Crystal  Space group  System  Theory  Remark  Result
GaV₂C  P6₃/mmc  +3.6% axial strain in the [11-20] direction  MS-PBEl  -  volume 12 Å³/atom
ScRhS  F-43m  -  LDA  -  formation energy -1.2 eV/atom
Cd4SeTe3  Pm  -0.5% biaxial strain in the (001) plane  r2SCAN  without LO-TO splitting  highest zone-center phonon 173 cm-1
Li5Pd  P-62m  on the lattice of Mg5Pd  PBEsol  without LO-TO splitting  highest zone-center phonon 374 cm-1
TaMo₂VS₈  Pmm2  -  rVV10  -  volume 19 Å³/atom
Cu₂Ni  P-3m1  -  PBEsol  -  resistivity from phonons at 300 K (in the basal plane) 2.924 μΩ cm; resistivity from phonons at 300 K (along c) 2.977 μΩ cm; electron-phonon coupling constant λ 0.104; electrons' mean free path at 300 K 28.47 nm
wolframite indium orthotantalate  -  -  PBEsol  doubtful: two programs disagree under PBEsol  mean lattice thermal conductivity at 300 K 11.17 W/(m K); mean lattice thermal conductivity at 300 K with a single isotope of each element 11.18 W/(m K)
Si₅Sn  I-4m2  -  r2SCAN  -  hole mass (harmonic mean over directions) 0.191 m_e